Calculated properties

AlN, pair made of boron substituting for aluminum and yttrium substituting for aluminum (BAl–YAl), charge state -1, Cs symmetry; r²SCAN; smallest bond length r(B–N) at the defect centre: 1.523 Å; net μ_spin: 1 μB